DFT results

TaPtSi in Pnma, no. 62, (001) face; r2SCAN; WF: 4.70 eV